DFT results

Compound, Symmetry, System, Theory, Remark, Result
4H-SiC, -, "(Va_Si + Fᵢ) complex, on the hexagonal site of Si, net spin 1 μB at charge 0 and 2 μB at charge -1", r2SCAN, "the spin is unsure; may be a broken-symmetry spin state; such barriers missed their lab check, and real ones can be far lower", classical capture barrier from the configuration-coordinate curves (electron capture at charge 0) 0.99 eV; Marcus capture barrier (electron capture at charge 0) 0.91 eV; classical capture barrier from the configuration-coordinate curves (hole capture at charge -1) 1.55 eV; Marcus capture barrier (hole capture at charge -1) 1.54 eV
HfZrO₄, #7, "Nᵢ, net spin 0 μB at charge +1 and 1 μB at charge 0", DD-r²SCAN + one-dimensional multiphonon theory with HSE06 coupling, "a lower electronic state was found; one vibration describes it poorly; from an extrapolated curve; other routes probably dominate; such values missed their lab check badly, and real capture can be far faster", direct multiphonon capture cross-section at 300 K (electron capture at charge +1) 1.3e-15 cm²